rhombohedral In2GaAl2As5 [#160], at the lattice parameters of In2GaAl2P5 by PBEsol => calculated band gap 0.62 eV
Y2O2Se [P-3m1], -1% uniaxial strain along [11-20] by GLLB-SC => calculated band gap 4.15 eV
rhombohedral ordered Ge2.5Sn0.5N4 [#166] by GLLB-SC => calculated band gap 2.48 eV
tetragonal Ag2CdI4 [#111] by DD-RSH-CAM => calculated band gap 3.87 eV
W2Cu [P-3m1] by r2SCAN+rVV10 => calculated band gap 0.00 eV
wurtzite Si0.5Ge0.5, biaxially strained by -2.4% in the (0001) plane by LDA => calculated band gap 0.20 eV; vs experiment: Si0.5Ge0.5 (alloy, amorphous): optical gap 1.45 eV (film, hydrogenated a-Si,Ge:H, about 50 at.% Ge, glow discharge, Tauc plot)
trigonal Hf2N2S [#164], +0.75% uniaxial deformation along [0001] by HSE06 => calculated band gap 1.45 eV
Ca3SeC3 [Cmmm], +1.5% uniaxial strain along [010] by r2SCAN => calculated band gap 0.56 eV